Calculated properties

Within RPBE//r2SCAN+rVV10, the reaction 1/2 H2(g) → H(surface) on H-covered Cu(100) at a coverage of 7.9 H atoms/nm², starting from the clean surface (1.01 nm² cell) (remark: r2SCAN+rVV10 missed its lab check; a rebuilt layer, which a real surface needn't reach) is found to have a coverage-averaged reaction energy, 0 → this coverage of -0.04 eV and a mean energy change of the reaction on going from 3.9 nm⁻² to this coverage of -0.09 eV.

Within DFT-HSE06, a substitutional Si impurity at the P site in c-boron phosphide (charge -1) is found to have a Si self-force constant (same in all directions) of 22.0 eV/Å².

H in an interstitial position adjacent to a substitutional Al impurity at the Zr site in m-zirconium dioxide (charge -2, C1 symmetry, local vibrational mode: the 2nd highest of 3) was studied in PBEsol at r2SCAN's lattice, where its harmonic vibrational frequency (72-site supercell, single k-point) equals 1274 cm⁻¹.

Within HSE06 ΔSCF on r2SCAN+rVV10 geometries, a Ga atom (in C2H6Ga; bonded to 2 C, and to Si of the surface) of reacted GaMe3 (split into C2H6Ga (on Si) and CH3 (on Si)) on F-terminated Si(100)-(2×1) (one F per dimer atom) (coverage 0.85 per nm²) (remark: not checked against measurements; other products may be lower) is found to have a Ga 2p3/2 binding energy shift relative to Ga bonded to 3 C in gas-phase trimethylgallium of -0.30 eV.

Within DFT-r2SCAN, an In atom (bonded to 6 O at 2.11 to 2.29 Å) in amorphous ternary oxide containing indium and zinc in a mole ratio of 5 to 1 (defect-free, quenched sample 2) (remark: such values missed their lab check, which had only other elements; a learned potential made the glass) is found to have a ¹¹⁵In NMR quadrupolar coupling parameter C_Q of -144 MHz and an EFG asymmetry parameter η of 0.79.

Within PBEsol with spin–orbit coupling + Landauer transport, P at the Σ3 (112) symmetric tilt boundary with a [1-10] tilt axis in fcc iridium (interstitial, 1.38 solute atoms per nm²) (remark: the same calculation in r2SCAN missed its lab check on pure metals' clean boundaries; may not be converged) is found to have a change in specific resistance relative to the clean grain boundary of -0.056 fΩ m², an areal resistance of 0.546 fΩ m², a mean electron reflection probability of 50.9 % and a Landauer conductance per unit area of 0.9327 ×10¹⁵ S/m².

A Ga atom (neighbours O at 1.81, 1.82 and 2.00 Å; nearest metal Ga at 2.65 Å; 2.53 Å from the defect) with the most spin in its sphere at an O vacancy holding one H (charge 0; as H on metal; the missing O was bonded to 2 Ga and 2 Zn; nearest metals Zn at 1.7 Å, Ga at 2.1 Å, Zn at 2.4 Å, Ga at 2.5 Å and Ga at 3.5 Å) in amorphous ternary oxide containing gallium and zinc in a mole ratio of 2 to 1 was studied in HSE06 on r2SCAN geometries (remark: not checked against measurements; a learned potential made the glass; this method's Ga and In couplings were 30 to 70% too small in two measured radicals; the isotropic part lacks core polarization; this form is never the stable one in HSE06), where its ⁶⁹Ga Fermi-contact hyperfine constant equals 1658 MHz, its principal ⁶⁹Ga hyperfine coupling constant of smallest magnitude equals 1593 MHz, its principal ⁶⁹Ga hyperfine coupling constant of intermediate magnitude equals 1599 MHz and its ⁶⁹Ga hyperfine principal value (largest in magnitude) equals 1783 MHz.

Within r2SCAN+rVV10, the etch step *GaF3 + HCl(g) → *GaF3-Cl + H (on 1 O) (HCl splitting its H-Cl bond) on fluorinated β-Ga2O3(010), with 2.9 terminal F and 8.7 bridging F per nm² (1.37 nm² cell) (remark: not checked against measurements; the surface is metastable, as it has a lower form) is found to have an activation energy from the adsorbed state of 1.48 eV and a relative TS energy (separated reactants = 0) of 0.73 eV.

Within DFT-r2SCAN, an isolated 0.44 nm thick (100) slab of CoSi (cobalt monosilicide) in No. 198 (8 atomic layers, both faces Co/Si-terminated and cut 0.87 Å above the next Co/Si layer) (remark: this method missed its lab check on elements' work functions; the relaxation wasn't fully converged; magnetic here, unlike the bulk, perhaps spuriously) is found to have a WF of 4.72 eV.

Within DFT-r2SCAN, an O atom (bonded to 4 In; 3.03 Å from the defect) at an O vacancy (charge +2; the missing O was bonded to 3 In; nearest metals In at 2.4 Å, In at 2.6 Å, In at 2.8 Å, In at 3.8 Å and In at 3.9 Å) in amorphous In2O3 (remark: such values missed their lab check; a learned potential made the glass) is found to have a ¹⁷O QCC (C_Q) of -3.96 MHz and an EFG asymmetry parameter η of 0.48.

monoclinic (P21/c) HfO2 with Te on 6.25% of the cation sites (stress-free, one quasi-random Hf30Te2O64 cell) was studied in DFT-PBEsol (remark: not checked against measurements), where its smallest of the three pseudocubic lattice parameters equals 5.119 Å, its intermediate edge length of the pseudocubic cell equals 5.181 Å and its long-axis lattice parameter of the pseudocubic cell equals 5.303 Å.

the gas-phase dissociative ionization e⁻ + TiF4(OMe2) → TiF4 + Me2O⁺ + 2 e⁻ was studied in ωB97M-V//ωB97X-D3(BJ) (remark: not checked against measurements), where its E_th (thermochemical, 0 K) equals 10.37 eV.

the gas-phase reaction SiF2(CH3)2 → SiF2CH2 + CH4 was studied in r2SCAN+rVV10//PBE0-D3(BJ) (remark: the same calculation in ωB97M-V missed its lab check on main-group barriers), where its activation enthalpy at 298 K (one step) equals 366.0 kJ mol⁻¹.

SiCl3N(C(CH3)(NCH3))(CH3) adsorbed on Ni-terminated δ-Ni2Si(100) (axes b < a < c) was studied in optB88-vdW//rev-vdW-DF2 (remark: the same calculation in rev-vdW-DF2 missed its lab check on binding energies; a lower, chelated state may have been missed; some starts fell apart, so it may be short-lived), where its G_ads (harmonic), 10 Pa, 200 °C equals -0.04 eV, its G_ads (harmonic), 10 Pa, 300 °C equals 0.27 eV and its G_ads (harmonic), 10 Pa, 400 °C equals 0.58 eV.

Within DFT-r2SCAN, an In atom (bonded to 6 O; 3.72 Å from the defect) at interstitial H (charge -1; as a hydroxyl; nearest metals In at 2.6 Å, In at 2.8 Å, Ga at 2.9 Å, Ga at 3.0 Å and Ga at 3.4 Å) in amorphous In-Ga oxide (In:Ga = 1:2) (remark: not checked against measurements; a learned potential made the glass; metals trap two of the electrons, and in HSE06 such forms are almost never as stable as charge +1; without the cell's charged background, about 0.2 eV higher per unit of positive charge; with the core hole its sign may differ) is found to have an initial-state chemical shift of the In 1s binding energy from its mean in the defect-free film of -0.02 eV and a change in the atom's initial-state In 1s binding energy on introducing the defect of -0.33 eV.

An O atom (bonded to 1 Ga and 3 Zn at 1.85 to 2.03 Å) in amorphous In-Ga-Zn oxide (In:Ga:Zn = 1:1:4) (defect-free, quenched sample 4) was studied in r2SCAN with semicore states (remark: such values missed their lab check; a learned potential made the glass), where its ¹⁷O QCC (C_Q) equals -3.28 MHz.

Within r2SCAN+rVV10, the reaction O-H* + HfCpCl3 → O-Hf(C5H5)Cl2* + HCl (HfCpCl3 = trichloro(cyclopentadienyl)hafnium) at a full inhibitor layer of acetic acid (bound by AcOH + OH* → C2H3O2* + H2O; 3.4 per nm²) on amorphous SiO2 with 4.1 OH per nm² (1.45 nm² cell) (remark: not checked against measurements; one patch of a glass that a learned potential made; the separated products may be too high; the slab has a lower form) is found to have a ΔE_rxn (separated reactants → separated products) of 0.26 eV.

Within r2SCAN on HSE06 geometries, a Ti vacancy in rutile titanium dioxide in No. 136 (charge -1, spin 1/2, about C1 symmetry, nucleus: O with 1 O at 1.30 Å and 1 Ti at 2.24 Å, part of the defect and with the most spin) (remark: this charge is never the stable one; the state is in doubt) is found to have an eQV_zz/h at the ¹⁷O nucleus of 15.3 MHz and a Voronoi atomic spin population ρ of 0.537 electrons.

Within HSE06 ΔSCF on r2SCAN geometries, a Ga atom (neighbours O at 1.82, 1.88 and 1.91 Å; H at 1.55 Å; nearest metal Zn at 2.96 Å; 1.55 Å from the defect) at an O vacancy holding one H (charge -1; as H on metal; the missing O was bonded to 2 In and 1 Ga; nearest metals Ga at 1.7 Å, In at 2.6 Å, Ga at 3.2 Å, Zn at 3.3 Å and In at 3.5 Å) in low-density a-InGaZnO4 (ρ = 4.75 g/cm³) (remark: not checked against measurements; a learned potential made the glass; it may ionize in a larger cell; metals trap two of the electrons, and in HSE06 such forms are almost never as stable as charge +1; without the cell's charged background, about 0.2 eV higher per unit of positive charge) is found to have a Ga 2p core-level shift (CLS) from the mean Ga binding energy in the pristine film of -0.08 eV.

Within rev-vdW-DF2, CHCHCCCH adsorbed on the Ni/Si-terminated NiSi(111) surface (remark: this method missed its lab check) is found to have a formation energy relative to CH4(g) and H2(g) of 5.90 eV.

Within r2SCAN ΔSCF on r2SCAN+rVV10 geometries, a Hf atom (bonded to 4 F, and to 3 O of the surface) of intact adsorbed HfF4 on amorphous HfO2 with 6.7 OH per nm² (coverage 0.84 per nm²) (remark: its lab check passed, but had no case like this; one small patch, and a learned potential made the glass; less sure for a transition metal in a compound) is found to have a ΔBE(Hf 4f7/2) vs. the substrate peak of 1.43 eV, a ΔBE_initial(Hf 4f7/2) vs. substrate peak of 0.97 eV and a ΔBE_final(Hf 4f7/2) vs. substrate peak of 0.46 eV.

the reaction EtCpH* → (EtCp)* + H* on Al/Co-terminated CoAl(110) (EtCpH: 1-ethylcyclopentadiene) was studied in harmonic transition-state theory on rev-vdW-DF2 (remark: this method missed its lab check on barriers), where its log10 of the rate constant of the forward reaction in s⁻¹ at 200 °C equals 8.7, its log10 of the rate constant of the forward reaction in s⁻¹ at 300 °C equals 9.7, its log10 of the rate constant of the forward reaction in s⁻¹ at 400 °C equals 10.4, its log10(k_rev/s⁻¹) at 300 °C, per site at unit coverages equals 5.1 and its reactive sticking coefficient at 300 °C (log10) equals 0.0.

Within ωB97M-V/SMD//B3LYP-D4, the first intermediate in the aqueous cleavage of the Si-Ge bond of SiH(GeH3)2-GeH3 (a cluster model of SiGe) by HF (3 further explicit waters, etchant at 1 mol/L, associative path; at this point: adduct) is found to have a WBI(Si–Ge_leaving) of 0.95, an IAO partial charge of the central Si of 0.48 e, an IAO atomic charge on the departing Ge atom of 0.19 e and a Wiberg bond index of the newly formed Si–F bond of 0.28.

The reaction Al-O + CH3OH → Al-OCH3 + H-O of one molecule with one Al-O bond in a-Al2O3 (at one 1.73 Å bond picked for a low transition state, with the attacked Al bonded to 4 O, and the leaving O to 3 Al at angles of 127° and 134° to the bond) was studied in transition-state theory on r2SCAN+rVV10 (remark: not checked against measurements; a learned potential made the glass; other bonds change too; the search is unsure in glasses with a metal; includes the molecule's move from another atom, where it may react more easily; the attacked bond doesn't fully break; no tunnelling or back reaction), where its log10(k/s⁻¹) at 400 °C, with the molecule already next to the bond equals 11.4 and its log10(k/s⁻¹) at 900 °C, with the molecule already next to the bond equals 12.3.

An O atom (bonded to 3 In; to 4 In without the defect; 3.59 Å from the defect) at an O vacancy (charge +2; the missing O was bonded to 1 In and 2 Ga; nearest metals Ga at 2.3 Å, In at 2.5 Å, Ga at 2.6 Å, In at 3.1 Å and In at 3.6 Å) in a-InGaZnO (In:Ga:Zn = 2:1:1) was studied in LAK on r2SCAN geometries (remark: such values missed their lab check; a learned potential made the glass), where its ¹⁷O QCC (C_Q) equals 4.61 MHz.

Ca-doped wurtzite ZnO with Ca on 4.17% of cation sites (stress-free, one quasi-random Zn46Ca2O48 cell) was studied in DFT-r2SCAN (remark: the same calculation in HSE06 missed its lab check), where its theoretical E_gap (counting any defect levels) equals 1.4 eV.

Within r2SCAN+rVV10, cluster of 4 Mo atoms on Ta(110) (lowest flat-lying form) is found to have a r_min(Mo-Mo) within the cluster of 2.51 Å, a shortest bond length to surface Ta of 2.55 Å, an overall charge state of the cluster from Bader charge analysis of -1.20 e, a net Hirshfeld spin moment of the cluster of 0.0 μ_B and a cluster adhesion energy referenced to the unrelaxed gas-phase cluster in its supported shape (positive means bound) of 14.76 eV.

the breakup of surface-bound Al(CH3CH(CH2)CH3)Br into AlBr and CH3CH(CH2)CH3 adsorbates on aluminum-terminated gamma-TiAl(110) was studied in rev-vdW-DF2 (remark: this method puts whole depositions too far uphill), where its reaction energy with each species adsorbed separately equals 0.38 eV.

Ca-Ti co-doped wurtzite GaN with 12.5% Ca and 12.5% Ti on the cation sites (stress-free, one quasi-random Ga36Ca6Ti6N48 cell, uniform polarization reversal through the layered hexagonal structure) was studied in r2SCAN+rVV10, where its anion switching displacement relative to the cations (mean) equals 1.233 Å and its effective charge of an anion over its travel equals -3.04 e.

Within r2SCAN+rVV10, AlCl3 adsorbed on the bare (111) facet of Ni (coverage 1.20 per nm², reacted: split into AlCl2 (on Ni) and Cl (on Ni), 1 Al-Cl bond opened) (remark: this method missed its lab check; counts from the monomer, though the vapour can be largely dimers; other products may be lower) is found to have an adsorption energy of the reacted state relative to the gas-phase molecule (negative if exothermic) of -2.41 eV.

Within DFT-r2SCAN, a Ga atom (bonded to 5 O; 1.96 Å from the defect) at an O vacancy (charge +2; the missing O was bonded to 3 Ga; nearest metals Ga at 2.0 Å, Ga at 2.1 Å, Ga at 2.2 Å, Zn at 2.7 Å and Zn at 3.1 Å) in a-InGaZnO (In:Ga:Zn = 1:2:1) (remark: not checked against measurements; a learned potential made the glass; without the cell's charged background, about 0.2 eV higher per unit of positive charge; with the core hole its sign may differ) is found to have an initial-state chemical shift of the Ga 1s binding energy from its mean in the defect-free film of -0.14 eV and a change in the atom's initial-state Ga 1s binding energy on introducing the defect of 0.06 eV.

Within DFT-PBEsol, the Σ21 (111) twist grain boundary in rock-salt TiN (remark: not checked against measurements; the work of separation may be too high; may not be converged) is found to have a work of separation of 4.33 J/m^2.